First-principles data

LaCuAu$_{2}$ in No. 15 by r2SCAN meta-GGA → resistivity × MFP, worst axis 22.4 ×10⁻¹⁶ Ω m²
Rh$_{2}$Pt$_{3}$ in No. 139 by r2SCAN meta-GGA → resistivity × MFP, worst axis 9.19 ×10⁻¹⁶ Ω m²
PaPt$_{2}$Al in No. 194 by r2SCAN meta-GGA → resistivity × MFP, worst axis 17.1 ×10⁻¹⁶ Ω m²
InGa$_{3}$Sn in No. 2 by r2SCAN meta-GGA → resistivity × MFP, worst axis 12.2 ×10⁻¹⁶ Ω m²